First-principles data

* atomic Br adsorbed on Sc/Si-terminated ScSi(010) (axes c < a < b): rev-vdW-DF2 zero-point energy change on adsorption 0.02 eV, net Bader charge on the adsorbate -0.74 e, work function change on adsorption (one adsorbate per 1.16 nm²) 0.54 eV, highest harmonic wavenumber of the adsorbate 129 cm-1
* ZnEt2 adsorbed on fluorinated α-Al2O3(1-102), with 8.2 terminal F and 8.2 bridging F per nm², coverage 0.82 per nm², reacted: split into ZnC2H5 (on F) and C2H5 (on Al), 1 Zn-C bond opened: HSE06-D3//r2SCAN+rVV10 (remark: not checked against measurements; the surface is metastable, as it has a lower form; other products may be lower) reactive adsorption energy from the gas (negative if exothermic) -2.53 eV
* GaP (F-43m), interstitial H at the Ga core of the Lomer edge dislocation, Burgers vector 1/2⟨110⟩, line along ⟨110⟩, glide plane (001), core structure: 5/7 ring, one defect per 15.4 Å of line: r²SCAN (remark: the crystal between the cell's cores is strongly sheared) distance from H to its nearest atom (in the bulk, charge +1) 1.42 Å, Löwdin charge of H (in the bulk, charge +1) -0.02 e
* elementary step SiCl$_4$* → SiCl$_3$* + Cl* on the Si-terminated (111) surface of NiSi$_2$ at a preadsorbed Si coverage of 13.0 nm⁻², 1.15 nm² cell: harmonic transition-state theory on rev-vdW-DF2 (remark: this method missed its lab check on clean surfaces' barriers; the saddle is mainly another motion than the bond's breaking) log10 of the forward rate constant in s⁻¹ (200 °C) 7.1, log10 of the forward rate constant in s⁻¹ (300 °C) 8.0, log10 of the forward rate constant in s⁻¹ (400 °C) 8.6, log10 of the reaction probability per collision from the gas (300 °C) -4.0
* O vacancy with added N near the SiO$_2$/Si(001) interface (model 2), 0.8 Å into the Si from interface 1: HSE (remark: one site in one model; includes a wider rearrangement of the stack; its depth differs with its charge; not checked against measurements) passivation reaction energy (negative if exothermic) exchanging atoms with N2 molecules (Fermi level at mid-gap of Si) -0.81 eV, passivation reaction energy (negative if exothermic) from NH3, releasing 3/2 H2 (Fermi level at mid-gap of Si) 0.31 eV
* fluorinated monoclinic HfO2(-111), with 18.3 F per nm², surface F atom (bonded to 3 Hf; 3.6 Å below the adsorbate-free surface's top heavy atom; one of 2 alike) beside intact adsorbed NMe3, coverage 0.76 per nm²: PBEsol ΔSCF on r2SCAN+rVV10 geometries (remark: its lab check passed, but had no case like this; the surface is metastable, as it has a lower form; a bond of the surface opens) core-level F 1s binding energy (from the vacuum level of the adsorbate-free surface, calibrated to one measured line) 692.63 eV
* •Ge(Ge)_3 with added NH$_2$ near the interface between GeO$_2$ and Ge(001), 0.8 Å into the Ge from interface 1: HSE (remark: one site in one model; the site was built around H, so may be tight; a lower structure may be missing; not checked against measurements) binding energy (positive if bound) relative to a free NH2 radical (charge 0 before and after) 2.65 eV, binding energy (positive if bound) relative to a free NH2 radical (Fermi level at the VBM of Ge) 2.65 eV, binding energy (positive if bound) relative to a free NH2 radical (Fermi level at mid-gap of Ge) 2.38 eV, binding energy (positive if bound) relative to a free NH2 radical (Fermi level at the CBM of Ge) 2.04 eV
* Pd(111) with 1.0 Br per nm² on its terrace, etch step *PdBr + *Br → PdBr2(g) (the Pd is an adatom, and takes Br from the terrace), 1.05 nm² cell: rev-vdW-DF2//r2SCAN+rVV10 (remark: not checked against measurements; another form of the site takes a further ligand with no barrier; its electronic state is in doubt; the open-shell product is less sure) reaction energy (to the separated products) 3.83 eV
* gas-phase dissociative ionization e⁻ + SnCl2(OiPr) → SnCl(OiPr) + Cl⁺ + 2 e⁻: CCSD(T)//ωB97X-D3(BJ) (remark: not checked against measurements) thermochemical threshold energy at 0 K 14.64 eV
* gas-phase dissociative ionization e⁻ + PMe2(NiPr2) → PMe2 + NiPr2⁺ (rearranged) + 2 e⁻: PBE0-D3(BJ)//ωB97X-D3(BJ) (remark: not checked against measurements) thermochemical threshold energy at 0 K 7.42 eV
* β-silicon nitride (P6$_3$/m, no. 176), C$_{Si}$–Hf$_{Si}$ complex, charge -2, atom: N with 1 C at 1.31 Å, 1 Si at 1.74 Å and 1 Hf at 2.11 Å, 1.3 Å from the defect: PBEsol ΔSCF on r2SCAN geometries (remark: such values missed their lab check) core-level N 1s binding-energy shift (relative to the same site in the perfect crystal) -0.49 eV, core-level N 1s binding-energy shift (relative to the mean over N's sites in the perfect crystal) -0.78 eV
* ZrB$_2$ (zirconium diboride) (P6/mmm, no. 191), C bound to the Zr vacancy: RPBE on rescaled r2SCAN geometries (remark: not checked against measurements) log10 of the vacancies per host atom needed to trap half of the C (100 °C) -17.7, log10 of the vacancies per host atom needed to trap half of the C (400 °C) -10.5, log10 of the vacancies per host atom needed to trap half of the C (800 °C) -7.2
* amorphous InGaZnO_x (In/Ga/Zn molar ratio 4/1/1), metal with a share of the trapped electrons at an O vacancy holding one H (charge -1; with two electrons trapped on metals): LAK on r2SCAN geometries (remark: such values missed their lab check, which had only other elements; a learned potential made the glass; most sites may ionize in a larger cell; some sites aren't minima in HSE06; some sites include a lasting rearrangement of the glass; most sites are probably less stable than at charge +1) size of the quadrupole coupling C_Q of ¹¹⁵In (mean over the 4 sites where it's bonded to 4 O and 1 H) 195 MHz, size of the quadrupole coupling C_Q of ¹¹⁵In (mean over the 4 sites where it's bonded to 5 O) 206 MHz
* H_i near the a-Al$_2$O$_3$/bixbyite In$_2$O$_3$(001) interface, 2.3 Å into the bixbyite In2O3 from interface 1, bonded to 1 O at charge +1, bonded to 2 In at charge -1: HSE (remark: one site in one model) net spin moment (charge state +1) 0.00 μB, length of the H atom's shortest bond, to O (charge state +1) 0.977 Å, intrinsic atomic orbital (IAO) charge of the H atom (charge state +1) 0.37 e
* monoclinic BiSbTe3 (P2/m), Ir incorporated on the Bi sublattice, alloy with ordered site occupancies: HSE (remark: this method missed its lab check) only stable charge 0.00 e
* gas-phase dissociation SeMe(NEt2) → SeMe + NEt2: ωB97M-V//ωB97X-D3(BJ) (remark: not checked against measurements) bond dissociation energy at 0 K 1.95 eV
* amorphous silicon nitride with excess silicon and 13 at.% incorporated H (SiN:H, simulated as Si$_{52}$N$_{56}$H$_{16}$), one He atom, at one cell's lowest site, centred 2.48 Å from the nearest atom of the undisturbed glass, closest contact He to H 2.51 Å, at rest: r2SCAN+rVV10 (remark: the glass is a bond-switching model) harmonic wavenumber of the guest with the glass held still (highest mode) 190 cm-1, harmonic wavenumber of the guest with the glass held still (2nd highest mode) 120 cm-1, harmonic wavenumber of the guest with the glass held still (3rd highest mode) 80 cm-1
* splitting of surface-bound COH into surface-bound CO and one hydrogen adatom on the silicon/titanium-terminated (131) face of C54 TiSi$_2$ (a-axis shortest, c-axis longest): optB88-vdW//rev-vdW-DF2 (remark: not checked against measurements) reaction energy (each species adsorbed separately) -0.88 eV
* AlN(0001) with its top Al layer fully capped by NH$_2$ and NH$_3$ in a 3:1 ratio, C atom (bonded to 2 H, C and Al; one of 3 alike) of intact adsorbed AlEt3, coverage 1.00 per nm²: HSE06 ΔSCF on r2SCAN+rVV10 geometries (remark: its lab check passed, but had no case like this; the slab has an unscreened polarization field; the slab's own field lowers the top's lines by roughly 0.55 eV against the substrate's) core-level C 1s binding energy (from the vacuum level of the adsorbate-free surface, calibrated to one measured line) 287.08 eV
* Fe on Mo's site beside a vacancy of Te in free-standing monolayer 2H-MoTe2: rev-vdW-DF2 (remark: not checked against measurements) binding energy (positive if they attract) (between neutral defects) 0.48 eV
* hydrolysis of the Mo–O bond in the MoO$_3$ cluster model MoO$_2$(OH)-OMoO$_2$OH by H2O in aqueous solution, 6 further explicit waters, in pure water, hydrolysis: r2SCAN-D4/SMD//B3LYP-D4 (remark: this method missed its lab check; includes the metal's uptake of water; the metal may hold too few waters; forms with a further bridge, which can be much lower, were left out) Gibbs energy of the reactant complex relative to the separated reactants (25 °C) -36.0 kJ/mol, Gibbs energy of the transition state relative to the separated reactants (Mo-O breaks, 25 °C) 15.3 kJ/mol, Gibbs energy of the product complex relative to the separated reactants (25 °C) -19.4 kJ/mol
* α-cristobalite SiO2(101) with 4.9 single silanols per nm², band of the symmetric C-H stretch of CH3 bonded to C (one mode per cell) at the reacting site after the step O-H* + SiMe3(OEt) → O-SiMe2(OEt)* + CH4, 1.6 nm² cell: rev-vdW-DF2 (remark: the product may have lower forms) mean length of the stretching bonds 1.101 Å
* homogeneous gas-phase protolytic reaction between Hf(CH$_3$O)Cl$_3$ and CH$_3$OH producing Hf(CH$_3$O)$_2$Cl$_2$ and HCl: ωB97X-D3(BJ) Hf-O distance (new bond in the first product) 1.89 Å, Hf-O Mayer bond order (new bond in the first product) 1.10, Hirshfeld charge on the Hf in the first product 0.77 e, H-Cl distance (new bond in the second product) 1.28 Å, H-Cl Mayer bond order (new bond in the second product) 0.99
* amorphous InGaZnO_x (In/Ga/Zn molar ratio 3/1/1), Ga atom (bonded to 4 O; 2.91 Å from the defect) at an O vacancy holding one H (charge +1; as H on metal; the missing O was bonded to 3 In and 1 Zn; nearest metals In at 2.1 Å, In at 2.2 Å, Zn at 2.2 Å, In at 2.4 Å and Ga at 2.9 Å): HSE06 on r2SCAN geometries (remark: such values missed their lab check; a learned potential made the glass) quadrupole coupling C_Q of ⁷¹Ga -13.8 MHz